Simulation summary

amorphous ternary oxide containing gallium and zinc in a mole ratio of 1 to 5, Zn atom (bonded to 4 O; 3.61 Å from the defect) at an O vacancy (charge +2; the missing O was bonded to 1 Ga and 2 Zn; nearest metals Zn at 2.2 Å, Zn at 2.3 Å, Ga at 2.7 Å, Ga at 3.1 Å and Zn at 3.3 Å) by DFT-r2SCAN (remark: not checked against measurements; a learned potential made the glass; includes a lasting rearrangement of the glass; without the cell's charged background, about 0.2 eV higher per unit of positive charge; with the core hole its sign may differ) -> initial-state Zn 1s binding-energy shift (relative to its element's mean in the defect-free film) -0.09 eV, initial-state Zn 1s binding-energy shift (relative to the same atom without the defect) -0.24 eV